With r²SCAN, we obtain for Y2AgCd (No. 123) (under biaxial strain of +2.4% in the (001) plane) a strain normal to the (001) plane of -2.262 %.
Calculations on La2Pd4GeSb3 (No. 115) with SevenNet-0 (machine-learned potential) yield a shear modulus (Hill average) of 17.77 GPa, a Young's modulus (Hill average) of 50.29 GPa, an elastic constant C11 of 121.5 GPa, an elastic constant C12 of 79.69 GPa, an elastic constant C13 of 91.73 GPa and an elastic constant C33 of 117.5 GPa.
With r²SCAN, we obtain for NaAg3HfTe4 (No. 215) a calculated band gap of 2.01 eV.
Calculations on SrCaMgPAs (Cmc21) with PET-OMAD-S+D3(BJ) (machine-learned potential) yield a volume of 23.9 Å³ per atom.
With GGA-PBEsol, we obtain for CaSiN2 (P4/nmm) (remark: doubtful) a static dielectric constant of 21.7.
With MACE-MPA-0+D3(BJ) (machine-learned potential), we obtain for W2S2SeTe (P3m1) (-3% biaxial strain in the (0001) plane) an energy relative to the unstrained cell of 25.85 meV/atom and a mean in-plane stress, positive in tension of -7.204 GPa.
Calculations on KSeO4 (No. 2) (uniaxial [100] strain of +2.25%) with HSE06+BSE yield a binding energy of the lowest direct exciton of 3.538 eV and an energy of the lowest bright exciton of 4.266 eV.
With r²SCAN, we obtain for NpNi2Pb2 (No. 139) a density of states within about 0.4 eV of the Fermi level of 1.052 states/eV per atom, a spin polarisation near the Fermi level of 23.05 % and a largest spin moment on one atom of 4.133 μB.